Formula	Symmetry	System	Method	Result
monoclinic B3PAsSb	#8	-	PET-OMAD-S (machine-learned potential)	lowest zone-centre optic mode frequency (negative when imaginary) 138.0 cm^-1; average lattice thermal conductivity at 300 K 137.9 W/m-K; orientation-averaged phonon thermal conductivity at 300 K for isotopically pure material 154.1 W/m-K
tetragonal Cs2SrH4	#139	-	DFT-HSE06	calculated minimum direct band gap 3.854 eV
orthorhombic Co2Pd3Pt3	#69	-	DFT-r2SCAN	N(E) within ~0.4 eV of E_F 0.982 states/eV per atom; spin polarization around the Fermi energy -41.46 %; ω_max(Γ) of the simulation cell 248.4 cm^-1; max. atomic spin moment m_s 2.294 Bohr magnetons
trigonal Cd3ZnS3Te	#156	ε_biax = +3% in the (0001) plane	PET-OMat-S (machine-learned potential)	lowest zone-centre optic mode frequency (negative when imaginary) 28.26 cm^-1
Cd4Se3O	P-43m	-	DFT-PBEsol	transverse acoustic velocity v_T in polycrystalline form 1.512 km s⁻¹; Θ_D (elastic) 174.8 K
Ag3PdNi	P2/m	-	EAM (force field)	average volume per atom 15.5 Å^3/atom
AgPS	Pnma	-	DFT-HSE06	longest Ag–neighbour distance in the first coordination sphere 2.611 Å
tetragonal Li6S2Se	#139	-	PET-OMat-S (machine-learned potential)	average volume per atom 16.3 Å^3/atom